First-principles data

gas-phase reaction Si3H8 + NH3 → SiH(SiH3)2(NH2) + H2 | transition-state theory on ωB97M(2)//PBE0-D3(BJ) (remark: not checked against measurements; the barrier from the reactants' complex may be much higher) | log10(k_obs/s⁻¹) under pseudo-first-order conditions, 100 Pa co-reactant, 200 °C -15.7 | log10(k_obs/s⁻¹) under pseudo-first-order conditions, 100 Pa co-reactant, 300 °C -12.6 | log10(k_obs/s⁻¹) under pseudo-first-order conditions, 100 Pa co-reactant, 400 °C -10.3